Calculated properties

| compound | case | functional | remark | log10(r_net / s⁻¹) per site at 150 °C, competing reactions neglected | log10(r_net / s⁻¹) per site at 250 °C, competing reactions neglected | log10(r_net / s⁻¹) per site at 350 °C, competing reactions neglected |
|---|---|---|---|---|---|---|
| clean Cu(111) | reaction Ru(PhEt)(Et-chd) → Ru(PhEt)* + Et-chd* (Ru(PhEt)(Et-chd) = (1-ethyl-1,4-cyclohexadiene)(ethylbenzene)ruthenium) at a full inhibitor layer of aniline (bound by aniline → C6H6N* + ½ H2; 5.4 per nm²), less one molecule per cell,, 1.48 nm² slab cell, gas phase at 10 Pa | transition-state theory on optB88-vdW//r2SCAN+rVV10 | not checked against measurements; a surface atom is drawn up, over an unknown barrier; from a constrained structure, not a true saddle; the final products' energy is unknown; the inhibitors move aside, over an unknown barrier; with estimated vibrations | -26.0 | -20.9 | -17.5 |